Computed values

According to PBEsol, CoNi2Ga (space group #123) has a softest optical mode frequency at q = 0 (negative if unstable) of 163.9 cm⁻¹.
At the MACE-MPA-0 (machine-learned potential) level, niobium monoselenide (NbSe) (space group #187) shows a softest optical mode frequency at q = 0 (negative if unstable) of 182.7 cm⁻¹.